Simulation summary

ordered Hf0.5Zr0.5O2 (Pc), Hf-site Al, polar orthorhombic phase, Hf and Zr in alternate (001) planes, charge -1, C1 symmetry | HSE06 at r2SCAN's lattice | Al–O separation averaged over 3 neighbours of the defect's aluminum atom (96-site supercell, single-k-point sampling): 1.928 Å